First-principles data

* Ni2Cu3Al2 [No. 160], biaxially strained by -3% in the (0001) plane: DFT (PBEsol) V/N 11 A^3/atom
* CSiO4 [No. 216]: mBJ average electron effective mass 0.64 m₀